Calculated properties

## Cs2Na3LiAsP in Pm
DFT-PBEsol results
lowest q = 0 optical phonon frequency ν_opt (minus sign if imaginary): 39.39 cm^-1

## Ce2N2Se in P-3m1
DFT-r2SCAN results
heat of formation: -1.90 eV/atom

## AgGa3As2Te2 in P-4m2
DFT-r2SCAN results
G_VRH: 26.70 GPa
Young's modulus (Voigt–Reuss–Hill average): 69.39 GPa
elastic stiffness coefficient c11: 104.7 GPa
elastic stiffness coefficient c12: 23.41 GPa
elastic stiffness coefficient c13: 43.81 GPa

## FrRbK2OBr2 in I4mm
rMS-RPBEl results
heat of formation: -1.41 eV/atom

## K2PdO2 in Cmc21
DFT-r2SCAN results
lowest q = 0 optical phonon frequency ν_opt (minus sign if imaginary): 24.32 cm^-1
average high-frequency dielectric constant: 3.989
directionally averaged long-wavelength refractive index: 1.997

## MgAg2GeS4 in I-42m
DFT-r2SCAN results
heat of formation: -0.65 eV/atom

## ordered Mg0.5Hg0.5S in P3m1
DD-r2SCANH results
computed lowest direct band-gap energy E_dir: 2.000 eV

## LaMn2O6 in P-31m
DFT-r2SCAN results
computed bandgap energy: 0.00 eV